Simulation summary

NaMg₂Zr₂C (P-3m1)
functional: r2SCAN meta-GGA
calculated band gap: 0.0 eV

AgPb4O4Cl (P4/n)
functional: HSE06 hybrid DFT
calculated band gap: 3.0 eV